| Compound | Space group | Functional | E_form [eV per atom] |
|---|---|---|---|
| ordered SrMn2Si1.5Ge0.5 | #38 | DFT (PBEsol) | -0.34 |